At the transition-state theory on ωB97M-V//r2SCAN+rVV10 level, WF6 adsorbed on a full inhibitor layer of (dimethylamino)trimethylsilane (bound by SiMe3(NMe2) + H* → SiC3H9* + C2H7N; 2.8 per nm²) on a-SiO2 (4.1 OH/nm²) (surface cell area 1.45 nm², p = 10 Pa) (remark: not checked against measurements; one patch of a glass that a learned potential made; the slab has a lower form; with estimated vibrations) shows a log10 of the equilibrium fractional coverage by the intact molecule, ignoring reactions (400 °C) of -10.0.

At the r2SCAN meta-GGA level, an O atom (bonded to 2 In and 2 Zn at 1.95 to 2.27 Å) in amorphous indium zinc oxide with an atomic In:Zn ratio of 1:3 (quenched sample no. 1, free of defects) (remark: such values missed their lab check; a learned potential made the glass) shows a quadrupole coupling C_Q of ¹⁷O of -2.53 MHz and a field-gradient asymmetry η of 0.70.

According to LAK on r2SCAN geometries, an In atom (bonded to 6 O; 2.24 Å from the defect) at an O vacancy (charge +2; the missing O was bonded to 3 In and 1 Zn; nearest metals In at 2.1 Å, In at 2.2 Å, Zn at 2.4 Å, In at 2.8 Å and Zn at 3.5 Å) in amorphous mixed oxide of indium, gallium and zinc in the atomic proportions 1:1:2 (remark: such values missed their lab check, which had only other elements; a learned potential made the glass; includes a lasting rearrangement of the glass) has a quadrupole coupling C_Q of ¹¹⁵In of 257 MHz.

At the RPBE level, the (20-21)[1-210] symmetric tilt grain boundary in hcp Re (remark: the same calculation in r2SCAN missed its lab check) shows a grain boundary energy of 0.908 J/m².

At the r2SCAN meta-GGA level, HfO2 (Pca2₁) doped with Ce at 12.5% of the cation sublattice (unstressed, disorder represented by a single Hf28Ce4O64 quasirandom cell) (remark: not checked against measurements) shows a mean optical permittivity of 5.01.

According to RPBE//rev-vdW-DF2, the cleavage of adsorbed SiI3N(CH3)2 into adsorbed SiI2N(CH3)2 and one I adatom on the Si-terminated (021) face of TiSi2 in the C49 structure (lattice constants ordered a < c < b) (remark: the reactant is unbound in this method, so this means little) has an activation barrier from the adsorbed reactant of 0.15 eV.

According to PBEsol on HSE06 geometries, a vacancy–nitrogen defect pair (VO–NO) in monoclinic HfO2 (charge 0, spin 1/2, on the O site with 4 Hf at a mean 2.20 Å and the O site with 3 Hf at a mean 2.08 Å, about C1 symmetry, nucleus: Hf with 5 O at 2.07 to 2.17 Å and 1 N at 2.12 Å, 4.1 Å from the atom with the most spin) (remark: hardly checked against measurements for such a metal; the orbital term is left out, and may be large; the isotropic part lacks core polarization) has an isotropic ¹⁷⁷Hf hyperfine coupling a of 77.8 MHz and an axial ¹⁷⁷Hf hyperfine coupling b (A∥ = a + 2b) of 6.77 MHz.

At the LDA on r2SCAN geometries level, slip by 1/3[-12-10] on (10-10) in CdSe (space group P63mc) (narrowly spaced planes, interplanar spacing 1.25 Å) (remark: not checked against measurements) shows a unstable stacking fault energy (relaxed only along the normal) of 1013 mJ/m².

According to B2GP-PLYP-D3(BJ)//ωB97X-D3(BJ), the reaction BrF3(g) → BrF2(g) + F(g) (remark: not checked against measurements) has a bond dissociation energy at 0 K of 2.24 eV.

According to DFT (PBEsol), an ordered alloy with Te on 1 of 16 Si sites in Si (space group Fd-3m) (neutral Si15Te supercell, space group F-43m, (111)[11-2] shear, all other stress components relaxed) has a true shear stress (at 1.4% shear strain) of 0.41 GPa, a true shear stress (at 3.5% shear strain) of 0.91 GPa, a true shear stress (at 5.2% shear strain) of 1.25 GPa and a true shear stress (at 5.7% shear strain) of 1.32 GPa.

At the r2SCAN meta-GGA level, H_O in low-density a-InGaZnO4 (5.53 g/cm³) (q = 0, d(H–Ga) = 1.66 Å, d(H–Zn) = 1.75 Å, d_min(H···O) = 2.65 Å) (remark: a learned potential made the glass) shows a Bader charge of H of -0.47 e.

At the HSE06-D3(BJ)//r2SCAN+rVV10 with a ωB97M-V cluster correction level, the reaction SiH2I2(g) → SiH2I* + I* (dissociative adsorption) at the two atoms of one dimer (bare Ge and bare Ge) on otherwise H-terminated Ge(001)-(2×1) (slab model with a 2.56 nm² lateral cell) (remark: r2SCAN+rVV10 missed its lab check on barriers) shows an activation barrier (from the adsorbed state) of 0.29 eV, a transition-state energy (relative to the separated reactants) of -0.54 eV, a reverse barrier of 1.79 eV and an overall barrier (largest rise from any state to a later one) of 0.29 eV.